First-principles data

BNaSe₂ (I4̄2d) by HSE06 → formation energy per atom -0.6 eV atom⁻¹
Mg2Y3Sn (P-3m1) by vdW-DF-cx → formation energy per atom -0.4 eV atom⁻¹
ZrTa2SiC4 (R3m) by HSE06 (remark: doubtful: it includes the strain energy of another functional's geometry) → formation energy per atom -0.4 eV atom⁻¹
AlPdSn (R3m) by PET-OMat-S (machine-learned potential) → formation energy per atom -0.3 eV atom⁻¹
C₆H₂₂N₂O₆P₂ (P2₁/c) by rVV10 → formation energy per atom -0.7 eV atom⁻¹
MgSe₃SnZn (P3m1) by rMS-RPBEl → formation energy per atom -0.6 eV atom⁻¹
AsB₂In₄N₄P (Cm) by mBEEF (remark: doubtful: it includes the strain energy of another functional's geometry) → formation energy per atom -0.1 eV atom⁻¹
Ge₃Si₃Sn₂ (Amm2) by r2SCAN → formation energy per atom 0.1 eV atom⁻¹
lithium hexafluorosilicate (P321) by HSE06 (remark: doubtful: it includes the strain energy of another functional's geometry) → formation energy per atom -3.3 eV atom⁻¹ [observed: formation enthalpy -2880 kJ/mol (298.15 K)]
Al₄Ga₂InN₇ (R3m) by PBEsol → formation energy per atom -1.0 eV atom⁻¹
AgCNTe (Pnnm) by r2SCAN → formation energy per atom 0.3 eV atom⁻¹
Mg₇S₂Se₂Te₃ (R3m) by PBEsol+D3(BJ) (remark: doubtful: it includes the strain energy of another functional's geometry) → formation energy per atom -1.1 eV atom⁻¹
CuIrMgZn (Pmmm) by SevenNet-l3i5 (machine-learned potential) (remark: doubtful: it relaxed to a cell whose proportions differ from the given one's by over 8%) → formation energy per atom -0.2 eV atom⁻¹
Ge₂Hf₂PTiZr₃ (Amm2), Amm2 order with 33% unlike pairs by r2SCAN → formation energy per atom -1.0 eV atom⁻¹
Al₂As₅In₄Sb (P3m1) by PBEsol → formation energy per atom -0.2 eV atom⁻¹
CoHg₄Y₅ (P4/mmm) by PET-OMat-S (machine-learned potential) → formation energy per atom -0.4 eV atom⁻¹